Calculated properties

Within HISS, an O-O dimer formed by self-trapped holes (peroxide, defect charge +2) in a-InGaZnO4 at a reduced mass density of 5.24 g/cm³ (on atoms no more than a few Å from an O site at the VB top that originally had one Ga–O bond of 1.81 Å and Zn–O bonds of 1.93 and 1.95 Å) (remark: a learned potential made the glass; not checked against measurements, and a related check on crystals missed; one site in one model) is found to have an Ec − ε(2+/0) of 2.48 eV and an ε(2+/0) − Ev of 0.90 eV.
O interstitial in amorphous In-Ga-O (In:Ga = 1:2) (site with a peroxo group for q = 0, binding Ga (1.93 Å) and In (2.58 Å) through one O, and two In (2.09, 2.22 Å) through the other) was studied in DFT-r2SCAN (remark: a learned potential made the glass; not checked against measurements, and a related check on crystals missed; the RPA puts such levels lower in energy; one site in one model), where its Ec − ε(0/2-) equals 0.87 eV.
Within DD-PBE0, a substitutional fluorine impurity (F_O) in amorphous In-Ga-Zn-O of composition In:Ga:Zn = 2:3:1 (at an O site with original bond lengths of 1.86 and 1.87 Å (Ga–O) and 2.30 Å (In–O)) (remark: a learned potential made the glass; not checked against measurements; one site in one model) is found to have an Ec − ε(+/-) of -0.16 eV.
a-In-Ga-Zn-O (In:Ga:Zn = 1:1:4) containing an O_i defect (at a site where it rests at charge 0 as a peroxide ion, with O bonded to Zn at 1.94 Å, Zn at 1.94 Å, In at 2.54 Å, and O bonded to In at 2.12 Å, Zn at 2.21 Å) was studied in HSE06 (relaxed in HSE06) (remark: a learned potential made the glass; not checked against measurements, and a related check on crystals missed; the RPA puts such levels lower in energy; one site in one model), where its Ec − ε(0/2-) equals 1.00 eV.
Within DFT-r2SCAN, amorphous In2O3 containing one interstitial O2 molecule (at a site beside a void where it rests at charge 0 as a triplet O2 molecule, with O bonded to In at 2.62 Å, In at 2.64 Å, and O bonded to no metal) (remark: a learned potential made the glass; not checked against measurements, and a related check on crystals missed; one site in one model) is found to have an Ec − ε(0/2-) of 0.23 eV, an Ec − ε(0/-) of 0.28 eV and an Ec − ε(-/2-) of 0.18 eV.
Within DFT-HSE06, chlorine substituting for oxygen in amorphous Ga2O3 (site: O, original bonds: O–Ga 1.86 Å, O–Ga 1.86 Å, O–Ga 1.89 Å) (remark: a learned potential made the glass; not checked against measurements; one site in one model; may include the glass's own relaxation; includes a lasting rearrangement of the glass) is found to have an Ec − ε(+/-) of -0.04 eV.
Within DD-PBE0, F on O's site in amorphous In-Ga-Zn oxide (In:Ga:Zn = 3:1:2) (at an O site originally bonded to Zn at 1.98 Å, Ga at 2.01 Å, In at 2.08 Å, In at 2.18 Å) (remark: a learned potential made the glass; not checked against measurements; one site in one model; may include the glass's own relaxation) is found to have an Ec − ε(+/-) of -0.18 eV.
Within HSE06 (relaxed in HSE06), oxygen vacancy in 4:1:1 amorphous In-Ga-Zn oxide (In:Ga:Zn cation ratio) (independent structural model 1 with 174 atoms) (remark: a learned potential made the glass; not checked against measurements; the RPA puts such levels lower in energy; corrected for the glass's own relaxation) is found to have an energy of the conduction band minimum relative to the (+2/0) transition level, between each charge state's most favourable site of -0.56 eV.
a-In-Ga-Zn-O (In:Ga:Zn = 3:2:1) containing an H_i defect (independent structural model 7 with 174 atoms) was studied in DD-PBE0 (remark: a learned potential made the glass; not checked against measurements), where its position of the (+1/-1) defect level below the bottom of the conduction band (energetically most favourable site for each charge, hydride centres only at -1) equals -0.75 eV and its energy of the conduction band minimum relative to the (+1/-1) transition level, between each charge state's most favourable site equals -0.28 eV.
interstitial O in amorphous In-Ga-Zn oxide (In:Ga:Zn = 5:1:3) (at a site where it rests at charge 0 as a peroxide ion, with O bonded to Zn at 2.02 Å, Zn at 2.03 Å, In at 2.40 Å, and O bonded to In at 2.13 Å, In at 2.14 Å) was studied in HISS (remark: a learned potential made the glass; not checked against measurements, and a related check on crystals missed; a single hole may be bound too weakly; one site in one model; includes a lasting rearrangement of the glass), where its Ec − ε(0/-) equals 0.64 eV, its Ec − ε(-/2-) equals 1.75 eV, its acceptor ionization energy (0/-) equals 2.32 eV and its ε(-/2-) − Ev equals 1.21 eV.
Within DD-PBE0, O interstitial in amorphous In-Zn-O (In:Zn = 1:1) (at a site where it rests at charge 0 as a peroxide ion, with O bonded to Zn at 1.99 Å, Zn at 2.16 Å, In at 2.21 Å, and O bonded to Zn at 2.12 Å, Zn at 2.19 Å, In at 2.30 Å) (remark: a learned potential made the glass; not checked against measurements, and a related check on crystals missed; a single hole may be bound too weakly; one site in one model) is found to have an Ec − ε(0/-) of 0.53 eV, an Ec − ε(-/2-) of 1.14 eV, an acceptor ionization energy (0/-) of 2.21 eV and an ε(-/2-) − Ev of 1.59 eV.
O interstitial in amorphous In-Ga-O (In:Ga = 2:1) (peroxide dumbbell when relaxed at charge 0, O–In 2.26/2.35 Å at one end, O–Ga 1.93 Å and O–In 2.21/2.40 Å at the other) was studied in DFT-HSE06 (remark: a learned potential made the glass; not checked against measurements, and a related check on crystals missed; the RPA puts such levels lower in energy; one site in one model; includes a lasting rearrangement of the glass), where its Ec − ε(0/2-) equals 1.19 eV.
Within HSE06 (relaxed in HSE06), interstitial H in amorphous In-Ga-Zn oxide (In:Ga:Zn = 1:1:2) (162-atom sample no. 4) (remark: a learned potential made the glass; not checked against measurements; the RPA puts such levels lower in energy) is found to have a position of the (+1/-1) defect level below the bottom of the conduction band (energetically most favourable site for each charge, hydride centres only at -1) of -0.87 eV and an energy of the conduction band minimum relative to the (+1/-1) transition level, between each charge state's most favourable site of -0.42 eV.
Within DD-PBE0, a peroxo species hosting self-trapped holes (charge state +2) in amorphous In-Ga-Zn-O (cation composition 10:1:1) (on atoms no more than a few Å from an O site at the VB top that originally had one Zn–O bond of 1.87 Å and In–O bonds of 2.05 and 2.32 Å) (remark: a learned potential made the glass; not checked against measurements, and a related check on crystals missed; one site in one model) is found to have an Ec − ε(2+/0) of 1.41 eV and an ε(2+/0) − Ev of 1.36 eV.
Within rev-vdW-DF2, h-BN (monolayer, free-standing), defect: P_B (remark: the conduction band edge is a weakly bound state; such values missed their lab check) is found to have a donor ionization energy (+/0) of 4.62 eV.
oxygen vacancy in 2:1:1 amorphous In-Ga-Zn oxide (In:Ga:Zn cation ratio) (averaged over 6 sites whose O site has 3 In and 1 Zn neighbours) was studied in DFT-HSE06 (remark: a learned potential made the glass; not checked against measurements; the RPA puts such levels lower in energy; some of its traps are shallow in r2SCAN, and may ionise in a larger cell), where its thermodynamic +2/0 transition level measured down from the CBM, both charges on a single site equals 0.03 eV.
a substitutional nitrogen impurity (N_O) in amorphous In-Ga-Zn-O of composition In:Ga:Zn = 2:1:3 (at an O site with original bond lengths of 1.85 and 2.10 Å (Zn–O) and 2.15 Å (In–O)) was studied in DD-PBE0 (remark: a learned potential made the glass; not checked against measurements, and a related check on crystals missed; one site in one model), where its Ec − ε(+/-) equals 0.84 eV and its ε(+/-) − Ev equals 1.96 eV.
Within DFT-r2SCAN, one N atom replacing one O atom in amorphous In-Ga oxide (In:Ga atomic ratio 3:1) (4-fold O site, pre-defect In–O distances 2.15/2.16/2.17/2.21 Å) (remark: a learned potential made the glass; not checked against measurements, and a related check on crystals missed; the RPA puts such levels lower in energy; one site in one model; includes a lasting rearrangement of the glass) is found to have an Ec − ε(+/-) of 0.89 eV.
N on O's site in amorphous Ga-Zn oxide (Ga:Zn = 1:1) (at an O site originally bonded to Ga at 1.92 Å, Ga at 1.96 Å, Zn at 2.00 Å, Zn at 2.21 Å) was studied in HISS (remark: a learned potential made the glass; not checked against measurements, and a related check on crystals missed; one site in one model), where its Ec − ε(+/-) equals 2.27 eV and its ε(+/-) − Ev equals 1.59 eV.